Compound; Symmetry; Functional; net magnetization [Bohr magnetons per atom]
UPt2; Cmcm; r²SCAN; 0.00